PBEsol at r²SCAN's lattice run on 4H-SiC (P63mc), Cl on C's site next to P on C's site, 4H polytype, charge -1, C1 symmetry finished: mean distance from P to 4 Si neighbours (for the defect's P) = 2.128 Å